DFT results

Q: What does DFT (r2SCAN) give for the (0001) surface of Rh2Pd (P-3m1) (13.2 Å film)?
A: The surface energy is 2.49 J/m2.